DFT results

Within r²SCAN0, barium strontium magnesium oxide (Ba₂₄Sr₇MgO₃₂) (space group No. 160) is found to have a density of 5.73 g/cc and an energy above the convex hull of competing phases of 58 meV per atom.
sodium molybdenum oxide (Na₃MoO₄) (space group No. 13) was studied in r²SCAN+U, where its cell volume per atom equals 11.8 Å³ per atom.
Within HSE, MgO (space group Pm-3m) is found to have a theoretical band gap of 4.26 eV. Measurements on MgO (Fm-3m) find a band gap of 7.8 eV (direct).
Within HSE, calcium molybdenum oxide (CaMo₂O₄) (space group No. 119) is found to have a largest atom-resolved magnetic moment of 1.45 μ_B and a μ_0M_s of 0.00 T.
Within r²SCAN+rVV10, magnesium chloride (MgCl₄) (space group No. 166) is found to have a magnetic moment per atom of 0.00 μ_B/atom.
Within PET-MAD, by classical dynamics at 300 K, La₆FeSn₂ intermetallic (space group No. 225) (temperature: 1200) is found to have a coefficient of linear thermal expansion (CLTE) at 300 K from MD simulations using a universal machine-learning potential of 13.6 ppm/°C.
Within r²SCAN, Mg₂Ga₅ intermetallic (space group No. 139) is found to have a density of 5.09 g/cc, an energy above the convex hull of competing phases of -10 meV per atom, an E_coh of 2.65 eV per atom and a density of states at the Fermi energy of 0.23 per eV per atom.
The (310) surface of BaWO3 (space group Pm-3m) was studied in r²SCAN+rVV10, where its surface energy per unit area equals 1.52 J/m2.
Within r²SCAN, sodium indium tin oxide (NaInSnO₄) (space group No. 62) is found to have a heat of formation of -1.88 eV per atom.
SiS2 (space group P21/c) was studied in r²SCAN+rVV10, where its density equals 2.24 g/cc, its energy above the convex hull of competing phases equals -461 meV per atom and its E_coh equals 4.40 eV per atom. In experiments on SiS2 (Ibam), the cohesive energy is 4.21 eV per atom (heats of formation). In experiments on SiS2 (orthorhombic, Ibam), the density is 2.04 g/cm³.
barium erbium copper sulfide (BaErCuS₃) (space group No. 63) was studied in HSE, where its heat of formation equals -1.94 eV per atom.
Within r²SCAN+U, indium titanium molybdenum oxide (In₁₁TiMo₁₂O₄₈) (space group No. 1) is found to have an incompressibility of 205 GPa.